Simulation summary

| Crystal | Space group | Theory | Elastic constant C11 [GPa] | Elastic constant C12 [GPa] | Elastic constant C13 [GPa] | Elastic constant C22 [GPa] | Elastic constant C23 [GPa] | Elastic constant C33 [GPa] |
|---|---|---|---|---|---|---|---|---|
| Al5 Ca1 Mg7 | Imm2, No. 44 | r²SCAN | 95.2 | 35.0 | 28.8 | 97.6 | 22.5 | 98.2 |